Computed values

Task: estimate the DFT-LDA result for neutral Va_Ca (14-fold site) in Ca3PdAg2 (space group #123) (24-atom host supercell) (remark: doubtful).
Answer: electronic density of states near the Fermi level (within about 0.4 eV) 0.499 states/eV per atom

Task: estimate the HISS result for Pb substituting for Al in SrNiAl2 (space group R-3m) (1 in 16).
Answer: electronic density of states near the Fermi level (within about 0.4 eV) 0.446 states/eV per atom

Q: What does r2SCAN meta-GGA give for Cr substituting for V (site 2 of 3) in V5Mn6Ga (space group C2/m) (1 in 10) (remark: doubtful)?
A: The electronic density of states near the Fermi level (within about 0.4 eV) is 0.488 states/eV per atom, the near-EF spin polarization is 17.07 %, the total magnetic moment per cell is 9.588 Bohr magnetons and the max. atomic spin moment ms is 3.236 Bohr magnetons.

Q: What does r2SCAN+D3(BJ) give for Sr2Ga3 (space group #15)?
A: The electronic density of states near the Fermi level (within about 0.4 eV) is 0.533 states/eV per atom.

Task: estimate the r2SCAN+SOC result for Ca2PdIn (space group P4/mmm).
Answer: electronic density of states near the Fermi level (within about 0.4 eV) 0.494 states/eV per atom

Q: What does r2SCAN meta-GGA give for Fe_V in VPt9Pd2 (space group #123) (substitution level 1/4) (remark: doubtful)?
A: The electronic density of states near the Fermi level (within about 0.4 eV) is 1.218 states/eV per atom, the near-EF spin polarization is 1.19 %, the total magnetic moment per cell is 6.781 Bohr magnetons and the max. atomic spin moment ms is 3.584 Bohr magnetons.

Task: estimate the HSE06 hybrid DFT result for ZrPdAg (space group P4/nmm).
Answer: electronic density of states near the Fermi level (within about 0.4 eV) 0.462 states/eV per atom

Q: What does AM05 give for Ca2TaNb3Ru6 (space group I4mm)?
A: The electronic density of states near the Fermi level (within about 0.4 eV) is 0.635 states/eV per atom.

Q: What does HSE06 hybrid DFT give for MgLa2NbO6 (space group #148)?
A: The electronic density of states near the Fermi level (within about 0.4 eV) is 0.244 states/eV per atom.

Task: estimate the r2SCAN meta-GGA result for Mo_Ge (site 1 of 3) in IrGe4 (space group #152) (substitution level 1/24).
Answer: electronic density of states near the Fermi level (within about 0.4 eV) 0.253 states/eV per atom

Q: What does HSE06 hybrid DFT give for neutral Va_Mg in MgRh2Al (space group #225) (32-atom host supercell)?
A: The electronic density of states near the Fermi level (within about 0.4 eV) is 0.293 states/eV per atom.

Q: What does rev-vdW-DF2 give for neutral Ta_Al (next to 8 Al, 1 Nb, 1 Ta and 2 W) in TaNbWAl9 (space group #42) (36-atom host supercell)?
A: The electronic density of states near the Fermi level (within about 0.4 eV) is 0.290 states/eV per atom.

Task: estimate the DFT (PBEsol) result for delafossite PdCoO2.
Answer: electronic density of states near the Fermi level (within about 0.4 eV) 0.301 states/eV per atom

Task: estimate the HSE06 hybrid DFT result for Hf5ZrN5 (space group #12).
Answer: electronic density of states near the Fermi level (within about 0.4 eV) 0.297 states/eV per atom

Q: What does DFT (PBEsol) give for neutral Va_In (site 2 of 2) in Au12In3Bi (space group #38) (32-atom host supercell)?
A: The electronic density of states near the Fermi level (within about 0.4 eV) is 0.298 states/eV per atom.

Q: What does DFT (PBEsol) give for Pd substituting for Ni (site 4 of 4) in RuCo7Ni4 (space group P3m1) (8.33% Pd)?
A: The electronic density of states near the Fermi level (within about 0.4 eV) is 1.110 states/eV per atom, the near-EF spin polarization is -47.12 %, the total magnetic moment per cell is 39.63 Bohr magnetons and the max. atomic spin moment ms is 1.686 Bohr magnetons.

Q: What does HSEsol give for neutral N_i in ZrFe10Si2 (space group #12) (26-atom host supercell)?
A: The electronic density of states near the Fermi level (within about 0.4 eV) is 0.366 states/eV per atom, the near-EF spin polarization is -21.48 %, the total magnetic moment per cell is 52.79 Bohr magnetons and the max. atomic spin moment ms is 3.087 Bohr magnetons.

Q: What does HSE06 hybrid DFT give for neutral Va_Ga (site 1 of 3) in Y2RuNi3Ga4 (space group #115) (30-atom host supercell)?
A: The electronic density of states near the Fermi level (within about 0.4 eV) is 0.431 states/eV per atom.

Q: What does r2SCAN+D3(BJ) give for Cl_Te in ZrNbSe2Te2 (space group #10) (substitution level 1/8)?
A: The electronic density of states near the Fermi level (within about 0.4 eV) is 0.422 states/eV per atom.

Q: What does DFT (PBEsol) give for As_Co in L12 TaCo3 (substitution level 1/24)?
A: The electronic density of states near the Fermi level (within about 0.4 eV) is 0.897 states/eV per atom.

Task: estimate the HSE06 hybrid DFT result for CoPtNi6 (space group P-6m2) (remark: doubtful: the cells may be in different spin or electronic states, so their differences needn't come from the stated change).
Answer: electronic density of states near the Fermi level (within about 0.4 eV) 0.371 states/eV per atom, near-EF spin polarization -39.85 % and max. atomic spin moment ms 2.314 Bohr magnetons

Q: What does HSE06 hybrid DFT give for Cd_Ta in L12 TaRh3 (substitution level 1/8)?
A: The electronic density of states near the Fermi level (within about 0.4 eV) is 0.407 states/eV per atom.

Task: estimate the DFT-LDA result for Sr3PtIn3Sn2 (space group #189).
Answer: electronic density of states near the Fermi level (within about 0.4 eV) 0.461 states/eV per atom

Task: estimate the r2SCAN meta-GGA result for Zr_Yb in YbPdTl (space group #157) (substitution level 1/9) (remark: doubtful: the average over energy may be far from the value at the Fermi level itself, and can even change the other way).
Answer: electronic density of states near the Fermi level (within about 0.4 eV) 3.507 states/eV per atom